Calculated properties

r²SCAN predicts that AgRh2Y3 (P4/mmm) ((001) in-plane biaxial strain of -1.5%) (remark: without LO-TO splitting) has a top zone-centre optical mode of 186 cm-1. LDA predicts that ordered Sn0.5Ge0.5S2 (Cmmm) has a volume per atom of 21 Å³ per atom.